Calculations on polar orthorhombic Hf0.5Zr0.5O2 (space group Pca2₁) ((111) epitaxial film, -1% biaxial strain, alloy modeled by one Hf16Zr16O64 SQS, polarization reversal of 32 formula units along the lowest path found without constraints) with HSE06 on r2SCAN+rVV10 geometries (remark: not checked against measurements) yield a polarisation switching barrier of 41.4 meV per formula unit.

Calculations on wurtzite Al0.75Sc0.25N with La on 2.08% of the cation sites (stress-free, one quasi-random Al35Sc12LaN48 cell, uniform polarization reversal through the layered hexagonal structure) with PBEsol (remark: not checked against measurements) yield a polarisation switching barrier of 106.2 meV per formula unit, an E_reversed − E_initial (dopants fixed in place) of 11.0 meV per formula unit and a half of the polarisation reversal 2P_s along the c-axis of 115.3 μC/cm2.

With LDA, we obtain for polar Pca2₁ HfO2 with cation-site fractions of 3.12% La and 3.12% Nb (stress-free boundary conditions, one quasirandom Hf30LaNbO64 simulation cell, whole-cell polarization switching that swaps polar and spacer layers) (remark: not checked against measurements; another path to the same state is lower) a polarisation switching barrier of 121.2 meV per formula unit.

With HSE06 on r2SCAN+rVV10 geometries, we obtain for C-substituted Pca2₁ Hf0.5Zr0.5O2, 6.25% of cation sites (stress-free, single Hf15Zr15C2O64 special quasirandom structure, collective polarization reversal through the Pbcm intermediate with oxygen crossing the cation planes) (remark: not checked against measurements) a polarisation switching barrier of 233.1 meV per formula unit.

With LDA, we obtain for Pca2₁ Hf0.5Zr0.5O2 with 6.25% Gd on cation sites and 3.12% F on anion sites (fully relaxed, one Hf15Zr15Gd2O62F2 SQS, lowest unconstrained polarization switching pathway found for 32 f.u.) (remark: not checked against measurements) a polarisation switching barrier of 46.0 meV per formula unit.

Calculations on polar Pca2₁ ZrO2 with cation-site fractions of 6.25% Lu and 6.25% Nb (fully relaxed, one Zr28Lu2Nb2O64 SQS, lowest unconstrained polarization switching pathway found for 32 f.u.) with PBEsol (remark: not checked against measurements; its saddle is one of uniform reversal) yield a polarisation switching barrier of 33.4 meV per formula unit.

Calculations on wurtzite-type AlN with calcium substituted on 8.33% and silicon on 8.33% of the cation sites ((0001) epitaxial film, -3% biaxial strain, alloy modeled by one Al40Ca4Si4N48 SQS, polarization reversal of 48 formula units along the lowest path found without constraints) with HSE06 on r2SCAN+rVV10 geometries (remark: not checked against measurements) yield a polarisation switching barrier of 84.4 meV per formula unit.

With RPA@r2SCAN on r2SCAN+rVV10 geometries, we obtain for polar orthorhombic HfO2 (space group Pca2₁) (biaxial strain +2% in the (001) film plane, domain-wall-free switching along the path that swaps polar and spacer layers) (remark: not checked against measurements; the path passes a structure below both polar states) a polarisation switching barrier of 35.5 meV per formula unit.

Calculations on Sn-substituted Pca2₁ HfO2, 6.25% of cation sites (fully relaxed, one Hf30Sn2O64 SQS, lowest unconstrained polarization switching pathway found for 32 f.u.) with PBEsol (remark: not checked against measurements) yield a polarisation switching barrier of 59.8 meV per formula unit.

Calculations on polar o-ZrO2 with 6.25% of the cations replaced by Lu and 1.56% of the O sites left vacant as compensation (stress-free boundary conditions, one quasirandom Zr30Lu2O63 simulation cell, whole-cell polarization switching that swaps polar and spacer layers) with PBEsol (remark: not checked against measurements) yield a polarisation switching barrier of 33.9 meV per formula unit, an E_reversed − E_initial (dopants fixed in place) of 14.4 meV per formula unit and a half of the polarisation reversal 2P_s along the c-axis of 49.1 μC/cm2.

With PBEsol, we obtain for Pca2₁ HfO2 with 6.25% Sr on cation sites and compensating vacancies on 3.12% of O sites, dopants filling adjacent cation planes perpendicular to the b axis in turn (Hf30Sr2O62 cell at zero stress, most favorable ferroelectric switching path found without constraints in 32 formula units) (remark: not checked against measurements; may be too low) a polarisation switching barrier of 41.0 meV per formula unit.

With r2SCAN+rVV10, we obtain for wurtzite AlN alloyed with Lu at 33.3% of the cation sites ((0001) epitaxial film, 0% biaxial strain, alloy modeled by one Al32Lu16N48 SQS, polarization reversal of 48 formula units along the lowest path found without constraints) (remark: not checked against measurements) a polarisation switching barrier of 49.2 meV per formula unit.